According to harmonic transition-state theory on RPBE//rev-vdW-DF2, the reaction Ru(CH2CHCH2)2(cod)* → Ru(cyclo[CCH2CH2CHCHCH2CH2CH])(CH2CHCH2)2* + H* on Ru(0001) precovered with 7.5 O per nm² (1.59 nm² cell, cod: 1,5-cyclooctadiene) (remark: the barrier may be too high, as the path starts above the reactants' lowest state; may be too fast, as any rise to the separated fragments isn't counted; the reactant is unbound in this method, so this means little) has a log10 of the forward rate constant in s⁻¹ (200 °C) of -6.2, a log10 of the forward rate constant in s⁻¹ (300 °C) of -2.9 and a log10 of the forward rate constant in s⁻¹ (400 °C) of -0.6.

At the harmonic transition-state theory on RPBE//rev-vdW-DF2 level, *CH₃OH → *CH₃O + *H on Mo(321) predosed with chlorine to 7.2 atoms nm⁻² (1.11 nm² cell) shows a log10 of the forward rate constant in s⁻¹ (200 °C) of 10.1, a log10 of the forward rate constant in s⁻¹ (300 °C) of 10.6, a log10 of the forward rate constant in s⁻¹ (400 °C) of 11.0 and a log10 of the backward rate constant in s⁻¹ (300 °C, per site at unit coverages) of 2.0.

According to harmonic transition-state theory on optB88-vdW//rev-vdW-DF2, the reaction Ir(CH2CHCH2)(CO)3* → Ir(CO)3* + CH2CHCH2* on Ir(211) precovered with 7.7 O per nm² (1.82 nm² cell) (remark: the same calculation in rev-vdW-DF2 missed its lab check on clean surfaces' barriers; an adsorbed state may be short-lived; it may split as it lands; the barrier may be too high, as the path starts above the reactants' lowest state; a lower path may have been missed; may be too fast, as any rise to the separated fragments isn't counted) has a log10 of the forward rate constant in s⁻¹ (200 °C) of 0.9, a log10 of the forward rate constant in s⁻¹ (300 °C) of 3.0 and a log10 of the forward rate constant in s⁻¹ (400 °C) of 4.4.

At the harmonic transition-state theory on optB88-vdW//rev-vdW-DF2 level, dissociation of adsorbed RuCl₂(CO)₃ into RuCl(CO)₃* and Cl* on the Ru/Si-terminated (110) surface of CsCl-type RuSi at an extra Si precoverage of 14.4 nm⁻² (0.97 nm² cell) (remark: the same calculation in rev-vdW-DF2 missed its lab check on clean surfaces' barriers; the surface itself rearranges; may be too fast, as any rise to the separated fragments isn't counted) shows a log10 of the forward rate constant in s⁻¹ (200 °C) of 6.5, a log10 of the forward rate constant in s⁻¹ (300 °C) of 7.6, a log10 of the forward rate constant in s⁻¹ (400 °C) of 8.4 and a log10 of the reaction probability per collision from the gas (300 °C) of 0.0.

At the harmonic transition-state theory on optB88-vdW//rev-vdW-DF2 level, the decomposition of chemisorbed or physisorbed AlCl₃ to surface-bound AlCl₂ and Cl on Al/Ru-terminated RuAl(110) (remark: the same calculation in rev-vdW-DF2 missed its lab check on barriers; it probably has a faster way to split) shows a log10 of the forward rate constant in s⁻¹ (200 °C) of 11.4, a log10 of the forward rate constant in s⁻¹ (300 °C) of 11.7, a log10 of the forward rate constant in s⁻¹ (400 °C) of 11.8, a log10 of the backward rate constant in s⁻¹ (300 °C, per site at unit coverages) of 12.0 and a log10 of the reaction probability per collision from the gas (300 °C) of 0.0.

According to harmonic transition-state theory on RPBE//rev-vdW-DF2, *HCOOH → *HCOO + *H on Rh(111) predosed with fluorine to 9.9 atoms nm⁻² (1.01 nm² cell) (remark: the barrier may be too high, as the path starts above the reactants' lowest state) has a log10 of the forward rate constant in s⁻¹ (200 °C) of -6.0, a log10 of the forward rate constant in s⁻¹ (300 °C) of -2.8, a log10 of the forward rate constant in s⁻¹ (400 °C) of -0.4 and a log10 of the backward rate constant in s⁻¹ (300 °C, per site at unit coverages) of 3.8.

According to harmonic transition-state theory on rev-vdW-DF2, the reaction O2* → 2 O* on Si/Ti-terminated C54-TiSi2(131) (axes a < b < c) (remark: this method missed its lab check on barriers; it probably has a faster way to split; no saddle, as the path falls straight to the products) has a log10 of the forward rate constant in s⁻¹ (200 °C) of 13.0, a log10 of the forward rate constant in s⁻¹ (300 °C) of 13.1, a log10 of the forward rate constant in s⁻¹ (400 °C) of 13.1, a log10 of the backward rate constant in s⁻¹ (300 °C, per site at unit coverages) of -34.4 and a log10 of the reaction probability per collision from the gas (300 °C) of 0.0.

According to harmonic transition-state theory on optB88-vdW//rev-vdW-DF2, dissociation of adsorbed CH₂NH into CHNH* and H* on Al-terminated ZrAl₃(110) (D0₂₃ structure) (remark: the same calculation in rev-vdW-DF2 missed its lab check on barriers) has a log10 of the forward rate constant in s⁻¹ (200 °C) of 5.7, a log10 of the forward rate constant in s⁻¹ (300 °C) of 7.0, a log10 of the forward rate constant in s⁻¹ (400 °C) of 7.9, a log10 of the backward rate constant in s⁻¹ (300 °C, per site at unit coverages) of 6.6 and a log10 of the reaction probability per collision from the gas (300 °C) of 0.0.

According to harmonic transition-state theory on rev-vdW-DF2, the decomposition of chemisorbed or physisorbed CCH₂NH₂ to surface-bound CCHNH₂ and H on Co/Si-terminated CoSi₂(110) (remark: this method missed its lab check on barriers) has a log10 of the forward rate constant in s⁻¹ (200 °C) of 5.1, a log10 of the forward rate constant in s⁻¹ (300 °C) of 6.6, a log10 of the forward rate constant in s⁻¹ (400 °C) of 7.7 and a log10 of the backward rate constant in s⁻¹ (300 °C, per site at unit coverages) of 5.9.

According to harmonic transition-state theory on r2SCAN+rVV10//rev-vdW-DF2, Cu–CF₂C(O)CHC(CF₃)O bond cleavage in Cu(CF₂C(O)CHC(CF₃)O)*, giving Cu* and CF₂C(O)CHC(CF₃)O*, on Al/Cu-terminated η2-CuAl(001) (axes b < c < a) (remark: the same calculation in rev-vdW-DF2 missed its lab check on barriers; DFT didn't follow the whole path) has a log10 of the forward rate constant in s⁻¹ (200 °C) of 3.9, a log10 of the forward rate constant in s⁻¹ (300 °C) of 5.5, a log10 of the forward rate constant in s⁻¹ (400 °C) of 6.6 and a log10 of the backward rate constant in s⁻¹ (300 °C, per site at unit coverages) of 5.6.

At the harmonic transition-state theory on r2SCAN+rVV10//rev-vdW-DF2 level, the reaction AlCpI* → Al(Cp)* + I* on Al/Co-terminated CoAl(110) (remark: the same calculation in rev-vdW-DF2 missed its lab check on barriers; an adsorbate's ring lies on the surface, and has nearly left its metal; close to its periodic image, so may depend on the cell's size; an earlier saddle may be higher; the slab's lower magnetic state isn't used) shows a log10 of the forward rate constant in s⁻¹ (200 °C) of 7.7, a log10 of the forward rate constant in s⁻¹ (300 °C) of 8.4 and a log10 of the forward rate constant in s⁻¹ (400 °C) of 9.0.

At the harmonic transition-state theory on optB88-vdW//rev-vdW-DF2 level, the reaction SiHCl3* → SiCl3* + H* on Ni/Si-terminated NiSi(111) precovered with 6.9 Cl per nm² (1.16 nm² cell) (remark: the same calculation in rev-vdW-DF2 missed its lab check on clean surfaces' barriers; the barrier may be too high, as the path starts above the reactants' lowest state; the layer rearranges into a higher form than its reference, and a lower one may exist; may be too fast, as any rise to the separated fragments isn't counted) shows a log10 of the forward rate constant in s⁻¹ (200 °C) of -0.5, a log10 of the forward rate constant in s⁻¹ (300 °C) of 1.6, a log10 of the forward rate constant in s⁻¹ (400 °C) of 3.2 and a log10 of the reaction probability per collision from the gas (300 °C, if the layer doesn't block it) of -10.1.

According to harmonic transition-state theory on r2SCAN+rVV10//rev-vdW-DF2, the reaction CHCHCH* → CHCHC* + H* on Al-terminated NiAl(100) (remark: the same calculation in rev-vdW-DF2 missed its lab check on barriers) has a log10 of the forward rate constant in s⁻¹ (200 °C) of -8.5, a log10 of the forward rate constant in s⁻¹ (300 °C) of -4.7, a log10 of the forward rate constant in s⁻¹ (400 °C) of -2.0 and a log10 of the backward rate constant in s⁻¹ (300 °C, per site at unit coverages) of 3.3.

At the harmonic transition-state theory on RPBE//rev-vdW-DF2 level, the reaction TaCp(CO)3* → Ta(CO)3* + (Cp)* on N-terminated ε-TaN(10-11) shows a log10 of the forward rate constant in s⁻¹ (200 °C) of 13.0, a log10 of the forward rate constant in s⁻¹ (300 °C) of 13.1, a log10 of the forward rate constant in s⁻¹ (400 °C) of 13.1 and a log10 of the backward rate constant in s⁻¹ (300 °C, per site at unit coverages) of 10.8.

According to harmonic transition-state theory on r2SCAN+rVV10//rev-vdW-DF2, the reaction AlI3* → AlI2* + I* on Al-terminated θ-CuAl2(001) precovered with 15.7 Al per nm² (1.46 nm² cell) (remark: the same calculation in rev-vdW-DF2 missed its lab check on clean surfaces' barriers; an adsorbed state may be short-lived; may be too fast, as any rise to the separated fragments isn't counted) has a log10 of the forward rate constant in s⁻¹ (200 °C) of 11.3, a log10 of the forward rate constant in s⁻¹ (300 °C) of 11.5 and a log10 of the forward rate constant in s⁻¹ (400 °C) of 11.6.

According to harmonic transition-state theory on rev-vdW-DF2, the elementary step CHCC* + * → CCC* + H* on Mo₅Si₃(110) with Si termination (remark: this method missed its lab check on barriers) has a log10 of the forward rate constant in s⁻¹ (200 °C) of 2.9, a log10 of the forward rate constant in s⁻¹ (300 °C) of 4.7, a log10 of the forward rate constant in s⁻¹ (400 °C) of 6.0 and a log10 of the backward rate constant in s⁻¹ (300 °C, per site at unit coverages) of 3.4.

At the harmonic transition-state theory on RPBE//rev-vdW-DF2 level, the elementary step SiHCl₃* → SiCl₃* + H* on tetragonal MoSi₂(112) (Si termination) with CO pre-adsorbed at 8.1 per nm² (1.24 nm² cell) (remark: the surface itself rearranges; the layer rearranges into a lower form than its reference; an adsorbed state may be short-lived; the layer has a lower arrangement that the search missed; counts from the reactant's rearranged layer; the top may be too high, as its layer is in a higher form than the reactant's; may include a further rebuilding of the surface; only an estimate, as no saddle converged; may be too fast, as any rise to the separated fragments isn't counted; the reactant is unbound in this method, so this means little) shows a log10 of the forward rate constant in s⁻¹ (200 °C) of 4.2, a log10 of the forward rate constant in s⁻¹ (300 °C) of 5.5 and a log10 of the forward rate constant in s⁻¹ (400 °C) of 6.5.

According to harmonic transition-state theory on optB88-vdW//rev-vdW-DF2, SiH₃CH₃* → CH₃* + SiH₃* on HfSi(210) (Si-term., b < c < a) (remark: the same calculation in rev-vdW-DF2 missed its lab check on barriers) has a log10 of the forward rate constant in s⁻¹ (200 °C) of 0.3, a log10 of the forward rate constant in s⁻¹ (300 °C) of 2.4, a log10 of the forward rate constant in s⁻¹ (400 °C) of 3.9, a log10 of the backward rate constant in s⁻¹ (300 °C, per site at unit coverages) of 7.9 and a log10 of the reaction probability per collision from the gas (300 °C) of -4.0.

According to harmonic transition-state theory on r2SCAN+rVV10//rev-vdW-DF2, the reaction AlH2(EtCp)* → AlH2* + (EtCp)* on Al-terminated Ni2Al3(10-11) (remark: the same calculation in rev-vdW-DF2 missed its lab check on barriers; an adsorbate's ring lies on the surface, and has nearly left its metal) has a log10 of the forward rate constant in s⁻¹ (200 °C) of 8.1, a log10 of the forward rate constant in s⁻¹ (300 °C) of 9.4 and a log10 of the forward rate constant in s⁻¹ (400 °C) of 10.4.

At the harmonic transition-state theory on rev-vdW-DF2 level, the reaction HCl* + O* → OH* + Cl* on Si-terminated ZrSi2(021) (axes c < a < b) (remark: this method missed its lab check on barriers) shows a log10 of the forward rate constant in s⁻¹ (200 °C, per site at unit coverages) of 12.3, a log10 of the forward rate constant in s⁻¹ (300 °C, per site at unit coverages) of 12.2, a log10 of the forward rate constant in s⁻¹ (400 °C, per site at unit coverages) of 12.2 and a log10 of the backward rate constant in s⁻¹ (300 °C, per site at unit coverages) of 1.6.

According to harmonic transition-state theory on r2SCAN+rVV10//rev-vdW-DF2, the reaction NiH(tmeda)Cl* → Ni(tmeda)Cl* + H* on Ni(111) (tmeda: tetramethylethylenediamine) (remark: the same calculation in rev-vdW-DF2 missed its lab check on barriers) has a log10 of the forward rate constant in s⁻¹ (200 °C) of 10.7, a log10 of the forward rate constant in s⁻¹ (300 °C) of 11.1, a log10 of the forward rate constant in s⁻¹ (400 °C) of 11.4 and a log10 of the backward rate constant in s⁻¹ (300 °C, per site at unit coverages) of 11.3.

According to harmonic transition-state theory on rev-vdW-DF2, the reaction Si3H8* → SiH3SiH2* + SiH3* on Co/Si-terminated CoSi(100) precovered with 3.2 Me-amd per nm² (1.56 nm² cell, Me-amd: N,N'-dimethylacetamidinate) (remark: this method missed its lab check on clean surfaces' barriers; it may split as it lands; the layer has a lower arrangement that the search missed; the barrier may be far too high, as the path may not begin at the reactant's lowest pose; the barrier may be too low, as DFT didn't follow the whole path) has a log10 of the forward rate constant in s⁻¹ (200 °C) of -8.5, a log10 of the forward rate constant in s⁻¹ (300 °C) of -5.2 and a log10 of the forward rate constant in s⁻¹ (400 °C) of -2.9.

According to harmonic transition-state theory on r2SCAN+rVV10//rev-vdW-DF2, Nb(CH₃)₃Cl₂* → Nb(CH₃)₂Cl₂* + CH₃* on H-precovered, Si-terminated NbSi₂(101̄2) (9.8 H/nm²) (1.53 nm² cell) (remark: the same calculation in rev-vdW-DF2 missed its lab check on clean surfaces' barriers; the layer rearranges into a higher form than its reference, and a lower one may exist; may be too fast, as any rise to the separated fragments isn't counted) has a log10 of the forward rate constant in s⁻¹ (200 °C) of 12.5, a log10 of the forward rate constant in s⁻¹ (300 °C) of 12.6, a log10 of the forward rate constant in s⁻¹ (400 °C) of 12.8 and a log10 of the reaction probability per collision from the gas (300 °C, if the layer doesn't block it) of -3.3.

According to harmonic transition-state theory on optB88-vdW//rev-vdW-DF2, SiH₃CH₃(ads) → SiH₂CH₃(ads) + H(ads) on Si-terminated PtSi(011), axes b < a < c, at an Pt precoverage of 17.7 nm⁻² (1.58 nm² cell) (remark: the same calculation in rev-vdW-DF2 missed its lab check on clean surfaces' barriers; an adsorbed state may be short-lived; it may split as it lands; no saddle was found on the path) has a log10 of the forward rate constant in s⁻¹ (200 °C) of 13.0, a log10 of the forward rate constant in s⁻¹ (300 °C) of 13.1 and a log10 of the forward rate constant in s⁻¹ (400 °C) of 13.1.